According to r2SCAN-L, rock-salt barium oxide (space group Fm-3m, no. 225) (element: O) has a volume dependence of the average ¹⁷O NMR shielding of 2.65 ppm per % and a max. shielding tensor span Ω(¹⁷O) of 0 ppm.